Calculated properties

1. AlGaO₃ [R3c]: DFT (PBE) length of lattice vector a 4.939 Å, lattice parameter c 13.35 Å, ρ_calc 5.112 g/cc, nearest-neighbor distance averaged over all atoms 1.902 Å, mean bond length at the Al site for 6-fold coordination 1.943 Å
2. Ti₂SrBaO₆ [Fm3̄m]: DFT (PBE) length of lattice vector a 7.976 Å, ρ_calc 5.455 g/cc, nearest-neighbor distance averaged over all atoms 2.159 Å, mean bond length at the Ti site for 6-fold coordination 1.994 Å
3. AlGa₅N₆ [P31m]: r2SCAN meta-GGA length of lattice vector a 5.497 Å, lattice parameter c 5.161 Å, ρ_calc 5.651 g/cc, nearest-neighbor distance averaged over all atoms 1.923 Å, mean bond length at the Ga site for 4-fold coordination 1.952 Å
4. InLiBa₂O₄ [P4/mmm], La substituting for Ba, 25% La: DFT (PBEsol) length of lattice vector a 4.178 Å, lattice parameter c 8.126 Å, ⟨dNN⟩ (dopant site, 8-fold coordination) 2.713 Å, ΔV/V (per-atom volumes) 0.063 %